[LDA] O [C2/c]: volume = 11 A^3/atom
[HSE06] MgZn5STe3Se2 [Pm]: computed VBM–CBM gap = 2.0 eV
[optPBE-vdW] lead tin sulfide PbSn2S3 [P-3m1], -1.5% [1-100] uniaxial strain: total energy per atom referenced to zero strain = 1.170 meV/atom, uniaxial stress σ (positive in tension) = -0.906 GPa
[r2SCAN] lutetium tantalum nitride LuTaN2 [P63/mmc]: formation energy from the elements = -1.7 eV/atom
[r²SCAN+rVV10] Ta3WSi2C6 [P3m1] (remark: doubtful: it includes the strain energy of another functional's geometry): formation energy from the elements = 0.1 eV/atom
[rev-vdW-DF2] molybdenum sulfide MoS2 [P-6m2] (remark: doubtful): imaginary refractive index (589 nm) = 0.649
[PBEsol+D3(BJ)] sodium aluminum selenide NaAlSe2 [P-3m1]: bulk modulus K = 55 GPa
[LDA] La2CuAu3In4 intermetallic [P-4m2] (remark: doubtful): density of states N(E) averaged over approximately E_F ± 0.2 eV = 0.615 states/eV per atom
[LDA (VWN)] UPt2In intermetallic [I4/mmm], +3% isotropic strain within the (001) plane: computed VBM–CBM gap = 0.0 eV
[EV93] indium selenide InSe [C2/m]: computed VBM–CBM gap = 1.5 eV [expt.: InSe (phase not stated): band gap 1.27 eV (single crystal, n-type, long-wavelength photoresponse cut-off, photocurrent spectrum cut-off)]
[PBEsol] GaAl4BAs6 [P3m1] (remark: without LO-TO splitting): highest phonon wavenumber at q = 0 (without LO–TO splitting) = 628 cm-1
[vdW-DF2] ZnBr3 [C2], on the lattice of CdBr3 (remark: doubtful: it relaxed to a cell whose proportions differ from the given one's by over 8%): orientationally averaged effective hole mass (harmonic average) = 2.569 m_0
[r2SCAN] ilmenite-type MgGeO3 [R-3], +0.5% uniaxial strain along [0001]: CBM effective mass = 0.36 m_0
[r2SCAN] Sb4Te3 [R-3m]: elastic tensor component C44 = 21.45 GPa, VRH Poisson's ratio = 0.238, longitudinal acoustic velocity (polycrystalline average) = 2.812 km/s, transverse wave speed c_T in a polycrystalline solid = 1.649 km/s, Debye temperature Θ_D from the average sound velocity = 169.4 K
[MACE-MPA-0 (machine-learned potential)] cadmium zirconium oxide CdZrO3 [R-3c]: formation energy from the elements = -2.5 eV/atom
[r2SCAN] Cd5SSeTe3 [R3m]: CBM effective mass = 0.10 m_0
[SevenNet-l3i5 (machine-learned potential)] CrRu3Co2 intermetallic [Amm2]: G_Hill = 70.32 GPa, Hill-averaged Young's modulus = 192.3 GPa, VRH Poisson's ratio = 0.367, longitudinal acoustic velocity (polycrystalline average) = 5.744 km/s, transverse wave speed c_T in a polycrystalline solid = 2.629 km/s, Debye temperature Θ_D from the average sound velocity = 376.4 K
[PBEsol] TaCu [P21/m], on the lattice of TaRh: transverse wave speed c_T in a polycrystalline solid = 1.827 km/s, Debye temperature Θ_D from the average sound velocity = 245.5 K
[N12] Ta2V4FeIr [Pm]: density of states N(E) averaged over approximately E_F ± 0.2 eV = 0.748 states/eV per atom
[PBEsol] hafnium zirconium oxide HfZr3O8 [C2/m], at the lattice parameters of HfTi3O8 (remark: doubtful: a control may not isolate what it is meant to, or may not be quite as described): CBM effective mass = 0.64 m_0
[r2SCAN] chromium boride Cr3B4 [Immm]: maximum first-shell bond length around boron = 1.750 Å
[r2SCAN] La3RuSn [Pm-3m], at 2 GPa: volume = 31 A^3/atom
[LAK] gold indium oxide AuInO2 [P63/mmc], at the lattice parameters of AuBiO2 (remark: doubtful: so small a gap may close between the k-points): computed VBM–CBM gap = 0.1 eV
[HSE06] titanium platinum selenide TiPt2Se6 [C2/m] (remark: doubtful: it includes the strain energy of another functional's geometry): formation energy from the elements = -0.7 eV/atom